Simulation summary

Formula & Case & Theory & Remark & Result \\
\hline
non-crystalline SiO2 & reaction Si-O + NH3 → Si-NH2 + H-O of one molecule with one Si-O bond, site selected as typical, Si–O distance 1.61 Å, first shell of 4 O for the attacked Si and 2 Si for the leaving O, Si–O–Si = 158° & transition-state theory on r2SCAN+rVV10 & not checked against measurements; a learned potential made the glass; other bonds change too; may be several orders of magnitude too high; includes the molecule's move from another atom, where it may react more easily; no tunnelling or back reaction & log₁₀ of the elementary-step rate constant in s⁻¹ once the molecule has reached the bond, at 25 °C -24.6 \\
gas-phase ion-pair formation e⁻ + TeH(OMe) → Te(OMe)⁺ + H⁻ + e⁻ & - & r2SCAN-D4//ωB97X-D3(BJ) & not checked against measurements & thermodynamic threshold (T = 0 K) 10.11 eV \\
the first transition state in the aqueous cleavage of the In-N bond of [In(OH)3-NH2]⁻ (a cluster model of InN in an alkali) by HF & 3 further explicit waters, etchant at 1 mol/L, a path on which the metal first binds the new group; at this point: In-F forms & B3LYP-D4/C-PCM & - & d(In–N) for the bond to the leaving group 2.222 angstrom; magnitude of the imaginary frequency ν‡ 97 cm^-1; forming In–F bond distance 2.923 angstrom; angle between the forming bond and the leaving-group bond 79 ° \\
reaction Rh(cod)Cp(g) + 26 HCOOH(g) → Rh(s) + 39 CO(g) + 43/2 H2(g) + 13 H2O(g) & cod: 1,5-cyclooctadiene & ωB97M-V with measured sublimation enthalpies & this method missed its lab check & enthalpy change of the reaction at 298 K 24.29 eV \\